| Crystal | Space group | Case | Method | Remark | Result |
|---|---|---|---|---|---|
| ordered Hf0.5Zr0.5N | P-6m2, #187 | - | PBE | - | density of states within about 0.2 eV of the Fermi level 0.270 states/eV per atom |
| cesium aluminum vanadium oxide Cs2Al2V2O9 | P-1, #2 | - | r2SCAN | - | largest spin moment on one atom 0.000 μB |
| kochkarite (PbBi4Te7) | P-3m1, #164 | +2.4% uniaxial strain along [11-20] | PET-OMAD-S+D3(BJ) (machine-learned potential) | - | energy relative to the unstrained cell 1.403 meV/atom; uniaxial stress, positive in tension 0.617 GPa |
| Pb2BiNbO6 | P4/mmm | - | PET-OMat-S (machine-learned potential) | - | volume 15.8 Å³/atom |
| B2 cobalt monoaluminide | Pm-3m, #221 | - | r2SCAN | - | density of states within about 0.2 eV of the Fermi level 0.362 states/eV per atom; mean Fermi velocity 3.227 10⁵ m/s |
| lead tin zinc sulfide Pb2SnZn2S5 | R3m, #160 | - | PBEsol | - | formation energy -0.48 eV/atom |
| intermetallic AuScZn2 | Fm-3m, #225 | - | r2SCAN | - | density of states within about 0.2 eV of the Fermi level 0.300 states/eV per atom; mean Fermi velocity 6.893 10⁵ m/s |
| ordered SnS0.25Se0.25Te0.5 | Pmm2, #25 | - | PET-MAD-S 1.6 (machine-learned potential) | without LO-TO splitting | highest zone-center phonon 183 cm-1 |
| Ga2InSb2As | P3m1 | at 6 GPa | PBEsol | - | volume 26.0 Å³/atom |
| intermetallic Au2Cu | P-3m1, #164 | - | PBE+D3(BJ) | - | volume 15.5 Å³/atom |
| ordered Si0.5Ge0.5 | Amm2, #38 | - | PBE0 | - | computed smallest direct gap 1.803 eV |
| Ta2NbWS8 | P2/m | - | PET-MAD-S 1.6 (machine-learned potential) | - | shear modulus (Hill average) 66.58 GPa; Young's modulus (Hill average) 155.2 GPa; Poisson's ratio (Hill average) 0.165; longitudinal speed of sound in a polycrystal 5.050 km/s; transverse speed of sound in a polycrystal 3.198 km/s; elastic Debye temperature 392.3 K |